Calculated properties

hexagonal Er2Rh9B6 (P6/mmm, #191) | r2SCAN | theoretical density 9.69 g cm⁻³ | signed distance to the hull of all other phases (positive above) -12 meV atom⁻¹ | electronic density of states at the Fermi level N(E_F) 0.17 per eV per atom